Computed values

With DFT-r2SCAN, we obtain for Li3 Pt2 in R-3m a resistivity ρ at 300 K of 4.8 μΩ·cm.